DFT results

ωB97M-V/SMD//B3LYP-D4 run on the first transition state in the aqueous cleavage of the Si-O bond of SiF3-OAl(OH)2(H2O) (a cluster model of a silicate of Al) by water, 3 further explicit waters, in pure water, associative path; at this point: Si-O forms and H transfer finished: Wiberg bond index (WBI) for the Si-O bond to the departing group = 0.80, central Si atomic charge (IAO) = 2.00 e, IAO charge q(O) of the leaving atom = -1.08 e, Wiberg bond index of the forming Si–O bond = 0.47